{"compound": "BaSnO2S", "space_group": "P4/mmm", "system": "at 5 GPa", "method": "PBE", "unit-cell edge length a [angstrom]": 4.221, "unit-cell parameter c [angstrom]": 4.944, "ρ_calc [g/cm³]": 6.035, "average nearest-neighbour interatomic distance [angstrom]": 2.357, "shortest bond length from O to its first coordination sphere [angstrom]": 2.110, "maximum distance from O to its first-shell neighbors [angstrom]": 2.110}